Calculated properties

[DFT-r2SCAN] η-AuSn4 (Ccce, no. 68): crystal cohesive energy = 3.27 eV per atom
[DFT-r2SCAN] AgCs2F4 (Cmce, no. 64): crystal cohesive energy = 3.43 eV per atom
[r²SCAN+rVV10] ferrous chromite (Fd-3m, no. 227): crystal cohesive energy = 5.58 eV per atom
[r²SCAN+rVV10] AuLa (Pnma, no. 62): crystal cohesive energy = 4.89 eV per atom